Computed values

Formula  Space group  System  Theory  C44 [GPa]  Poisson's ratio (Hill)  vL (polycrystal) [km/s]  S-wave velocity of the polycrystalline material [km/s]  θD from elastic constants [K]
NaYIn2I6  #146  -  SevenNet-l3i5 (machine-learned potential)  3.60  0.319  1.744  0.898  83.84
Ta2MoSiC4  #156  -  MACE-MPA-0 (machine-learned potential)  41.65  0.369  5.319  2.425  348.0
Pb4MgS5  #79  -  PET-OMAD-S (machine-learned potential)  13.36  0.287  3.463  1.893  217.1
MgHg5S2Te4  P3m1  -  PET-OMat-S (machine-learned potential)  11.43  0.340  2.829  1.393  145.0
Zr5Al2C3  #166  -  MACE-MPA-0 (machine-learned potential)  100.9  0.236  7.218  4.242  550.0
Hf2ZrNi4As4  I-42m  -  MACE-MPA-0 (machine-learned potential)  58.89  0.299  4.968  2.658  342.3
TaB  #225  keeping the TaC lattice  r2SCAN meta-GGA  153.4  0.255  6.667  3.821  566.5
TlAt  #225  -  r2SCAN meta-GGA  2.57  0.322  1.786  0.915  85.18